DFT results

When cubic Zn-Ga compound Zn₃Ga in Pm-3m is calculated with r2SCAN meta-GGA, the cell volume per atom is 15.1 Å³/atom.
We ran the RPA on the bulk modulus (on r2SCAN's orbitals) on tetragonal Sc₄SbTe₃ in I4/mmm and found that its bulk modulus K calculated within the RPA is 66.5 GPa.
When tetragonal ZnInGaS₄ (zinc indium gallium sulfide) in I-4 is calculated with HSE06 hybrid DFT, the calculated energy gap is 3.05 eV.
We ran PBEsol+DMFT at 600 K with U = 10.1 eV on orthorhombic Sr₃Fe₂O₅ (strontium iron oxide) in Immm (u: 10.1, double counting: following, kelvin: 600) and found that its percentage of magnetic-ion-derived states at the poorer edge of the DMFT gap Eg, reported as 0 if Eg is zero or set by a wide band is 64 %.
When TlPbSe2 in R-3m is calculated with rev-vdW-DF2, the net magnetization is 0.00 μB per atom.
We ran r2SCAN meta-GGA on orthorhombic K₂Mg₃H₈ (potassium magnesium hydride) in Cmmm and found that its first-step weight loss due to H₂ release is 1.27 %.
When orthorhombic SrGd₂O₄ (strontium gadolinium oxide) in Pnma is calculated with r2SCAN meta-GGA, the mass per unit volume is 7.31 g/cm3, the energy relative to competing phases is -1 meV atom⁻¹ and the E_coh is 6.54 eV per atom.
When rhombohedral Sc-Ir compound Sc₄Ir₃ in R-3 is calculated with r2SCAN meta-GGA, the ΔEf is -0.96 eV per atom.
We ran HSE06 hybrid DFT on rhombohedral CdGaSbTe in R3m and found that its calculated energy gap is 0.59 eV.
We ran HSE06 hybrid DFT on stannite CuZn2GaSe4 in I-42m and found that its ΔEf is -0.75 eV per atom.
We ran r2SCAN+U on orthorhombic BaEr₂CoO₅ (barium erbium cobalt oxide) in Immm and found that its bulk modulus B is 149 GPa.
When Cd2ZnTe2Se in Cmc21 is calculated with r2SCAN meta-GGA, the bulk modulus B is 47 GPa.
When KLiCdO2 in C2/m is calculated with r2SCAN meta-GGA, the mass per unit volume is 4.33 g/cm3, the energy relative to competing phases is 7 meV atom⁻¹ and the E_coh is 3.33 eV per atom.
We ran r2SCAN meta-GGA on the (101) surface of tetragonal Li₂AgAsS₄ in I-42m and found that its surface formation energy is 0.35 J/m2.
When monoclinic Ag₃BiTe₄ (silver bismuth telluride) in C2/m is calculated with r2SCAN+rVV10, the calculated energy gap is 0.00 eV.
We ran PBEsol+DMFT at 600 K with a fixed double counting, paramagnetic on monoclinic TaNi₂Te₃ (tantalum nickel telluride) in P2₁/m and found that its paramagnetic DMFT band gap is 0.0 eV, its m*/m_band (DMFT) is 1.30, its γ_DMFT per f.u. is 6.7 mJ/(mol K²), its maximum root-mean-square z component of the instantaneous local moment in DMFT is 0.99 Bohr magnetons and its largest screened local moment along one axis from paramagnetic DMFT is 0.10 Bohr magnetons.
We ran r2SCAN meta-GGA on hexagonal Ca-Rh-Ga compound CaRh₃Ga₂ in P6/mmm and found that its ΔEf is -0.70 eV per atom.
When trigonal Bi₂FeO₆ (bismuth iron oxide) in P321 is calculated with r2SCAN+U, the resultant moment per magnetic site with spin orientations relaxed is 4.49 Bohr magnetons.
We ran r2SCAN+rVV10 on the (001) surface of tetragonal LiZn₂InSe₄ (lithium zinc indium selenide) in I-42m and found that its surface formation energy is 0.67 J/m2.
We ran HSE06 hybrid DFT on rhombohedral AlSiP in R3m and found that its calculated energy gap is 1.75 eV.
When the (11-21) surface of hexagonal Ca-Pt-Al compound CaPt₃Al₂ in P6/mmm is calculated with r2SCAN meta-GGA, the electron work function is 4.29 eV.
When K2MnO3 in Cmcm is calculated with derived from the RPA on the spins' coupling (on r2SCAN+U's orbitals), the RPA stabilisation of the most favourable antiparallel state with respect to the ferromagnet is 27 meV per magnetic atom.
We ran r2SCAN+DMFT at 600 K with a fixed double counting on Mn2ZnN in Cmcm and found that its percentage of magnetic-ion-derived states at the poorer edge of the DMFT gap Eg, reported as 0 if Eg is zero or set by a wide band is 0.00 % and its mean persistent Mn moment (DMFT) is 2.76 Bohr magnetons.
We ran r2SCAN meta-GGA on rhombohedral Y₂TeS in R3m and found that its bulk modulus B is 79 GPa.